- ordinary-density a-SiO2 constructed with a bond-switching algorithm, one CO2 molecule, at one cell's bottleneck, in a ring of 7 Si and 7 O atoms, centred 2.5 Å from the nearest atom of the undisturbed glass, closest contact O to O 2.49 Å, at the transition state: r2SCAN+rVV10 (remark: the glass is a bond-switching model) molecular Bader charge -0.03 e, length of the molecule's longest bond 1.172 Å, maximum displacement magnitude among the glass matrix atoms 0.18 Å, glass deformation energy E_def 0.17 eV
- B (interstitial) at a grain boundary in NiAl (CsCl prototype, symmetric tilt, Σ5 (310)[001]), with 1.29 solute atoms per square nanometre: RPBE (remark: not checked against measurements) E_seg at the most stable site vs. the same site type in bulk NiAl (negative if bound) -3.10 eV
- H-covered Si(001)-2×1 with rebonded SB steps, reaction Si3H8(g) + H* → SiH3* + Si2H6(g) (exchange with a surface group; the molecule's Si atom gives one of its own H atoms to the leaving group, and takes the surface's) at a surface Si atom that is rebonded to a step, 4.73 nm² cell: ωB97M-V//r2SCAN+rVV10 with a CCSD(T) cluster correction (remark: not checked against measurements; a lower path may exist) barrier height referenced to the adsorbed state 2.05 eV, ETS − E(separated reactants) 1.45 eV, backward barrier from the adsorbed products 2.15 eV, overall kinetic barrier for reaction and desorption (largest cumulative climb between any state and a later one) 2.05 eV
- O-site vacancy in a low-density amorphous InGaZnO4 model (5.53 g/cm³), realization no. 8 of the 168-atom cell: r²SCAN (remark: a learned potential made the glass; not checked against measurements) long-range diffusion barrier relative to the most stable site, q = +2 1.28 eV
- regular As-As bond near the Al2O3/As-terminated GaAs(001) interface, 1.0 Å into the GaAs from interface 1, the upper As-terminated (001) face of GaAs against Al2O3, total charge 0, reaction: As-As + H2 → As-H + H-As: HSE06 (remark: one path at one site in one model; not checked against measurements) energy of the initial state with respect to the neutral site plus free H2 0.14 eV, transition-state energy relative to the isolated neutral site and gas-phase H2 1.63 eV, energy of the reaction-path end point relative to the neutral site and H2 at infinite separation 0.62 eV
- first intermediate of the wet-etch step in which aqueous H3PO4 breaks the Si-N bond of the silicon nitride cluster Si(NH2)3-NHSi(NH2)3, 3 further explicit waters, etchant at 1 mol/L, associative path; at this point: adduct: B3LYP-D4/C-PCM Si–N(leaving group) distance 1.748 Å, Si–O bond distance (new bond) 1.749 Å, ∠(new ligand–central atom–leaving group) 90 deg
- the reaction Al(EtCp)(CH3)* → Al(EtCp)* + CH3* on Al/Ir-terminated IrAl(110): harmonic transition-state theory on optB88-vdW//rev-vdW-DF2 (remark: the same calculation in rev-vdW-DF2 missed its lab check on barriers; close to its periodic image, so may depend on the cell's size; a lower path, on which other bonds change too, may exist; a much lower path may exist) log10 of the forward rate constant in s⁻¹ at 200 °C -7.8, log10 of the forward rate constant in s⁻¹ at 300 °C -4.4, log10 of the forward rate constant in s⁻¹ at 400 °C -2.1, lg(k_rev/s⁻¹) at 300 °C, site-normalised, unit coverages -3.9
- bare amorphous HfO2: PBEsol ΔSCF on r2SCAN+rVV10 geometries (remark: its lab check passed, but had no case like this; one small patch, and a learned potential made the glass; its calibration, in a metal, may not carry over) Hf 4f7/2 binding energy (interior line, about 5 Å deep, referenced to the vacuum level, calibrated to one measured line) 21.44 eV
- the reaction Mo(NH2)(CO)2* → Mo(NH)(CO)2* + H* on Mo/N-terminated β-Mo2N(001): r2SCAN+rVV10//rev-vdW-DF2 (remark: this method puts whole depositions too far uphill; the surface itself rearranges) ΔE_rxn (species adsorbed separately) 0.46 eV
- gas-phase abstraction Rh(Me-amd)(CO)2 + H → Rh(CH3NC(CH3)NCH2)(CO)2 + H2, Me-amd: N,N'-dimethylacetamidinate: PBE0-D3(BJ)//ωB97X-D3(BJ) (remark: the same calculation in ωB97M-V missed its lab check on transition metals' reaction enthalpies) ΔH of reaction at 298 K -71.6 kJ mol⁻¹
- interstitial H in amorphous In-Zn oxide (In:Zn = 1:2), 156-atom sample no. 7: DD-PBE0 + transition-state theory with r2SCAN prefactors (remark: a learned potential made the glass; the activation energy is too high, to judge by measurements; a lower path may be missing) log₁₀ Dq (cm² s⁻¹), q = +1, at 100 °C -17.5, log₁₀ Dq (cm² s⁻¹), q = +1, at 200 °C -14.0, log₁₀ Dq (cm² s⁻¹), q = +1, at 300 °C -11.7, log₁₀ Dq (cm² s⁻¹), q = +1, at 400 °C -10.1
- the gas-phase dissociation Htfac⁺ (rearranged) → tfac⁺ (rearranged) + H, parent molecule: trifluoroacetylacetone (enol), tfac: the neutral radical of the trifluoroacetylacetonato ligand: ωB97M-V//ωB97X-D3(BJ) (remark: not checked against measurements) E_diss at 0 K 3.57 eV
- amorphous In-Ga-Zn oxide (In:Ga:Zn = 2:1:1), O atom (bonded to 1 Ga and 2 Zn; 3.48 Å from the defect) at interstitial H (charge +1; as a hydroxyl; nearest metals Zn at 2.4 Å, Ga at 2.5 Å, In at 2.7 Å, Zn at 2.8 Å and Ga at 3.1 Å): r²SCAN (remark: not checked against measurements; a learned potential made the glass; without the cell's charged background, about 0.2 eV higher per unit of positive charge; with the core hole its sign may differ) initial-state contribution to the O 1s binding energy shift from the average over O atoms in the defect-free film -0.03 eV, defect-induced initial-state shift in the O 1s binding energy of the same atom 0.30 eV
- a-InGaO (In:Ga = 1:1), O atom (bonded to 1 In and 2 Ga; 3.76 Å from the defect) at an O vacancy (charge +2; the missing O was bonded to 3 In and 1 Ga; nearest metals In at 2.2 Å, Ga at 2.3 Å, In at 2.5 Å, In at 2.6 Å and Ga at 3.8 Å): HSE06 on r2SCAN geometries (remark: such values missed their lab check; a learned potential made the glass) electric quadrupole coupling constant C_Q of the O-17 nucleus 5.00 MHz
- L12 ZrIr3 in Pm-3m, (111)-oriented single crystal, current in the (111) plane at 90° to [10-1], completely diffuse boundary scattering at the surfaces: r2SCAN + a Boltzmann size-effect model (remark: not checked against measurements; its bulk resistivity comes from a calculation that missed its lab check) ρ_film (5 nm, 295 K) 17.7 uOhm cm, ρ_film (10 nm, 295 K) 13.6 uOhm cm, ρ_film (20 nm, 295 K) 11.4 uOhm cm
- cubic BAs in F-43m, interstitial Mo: r2SCAN with HSE06 band edges (remark: a lower state may be missing; a charge may not be stable) highest thermodynamically stable charge state 2 e